Compound	Space group	System	Functional	Average volume per atom [Å3/atom]
YScAlN3	P3m1	-2.4% biaxial strain in the (10-10) plane	PET-MAD-S 1.6 (machine-learned potential)	11.0
Al3Sn	I4/mmm, no. 139	-	PBE+D3(BJ)	18.9
CuPS2	Amm2	-	PBEsol	15.4
TaMoRhCo	Pmmm	at 7.5 GPa	PET-OMat-S (machine-learned potential)	14.0